First-principles data

RPBE gives Pt3In/Re(0001) at −1% strain, 200 °C a lowest swap energy with the first subsurface layer of 0.89 eV.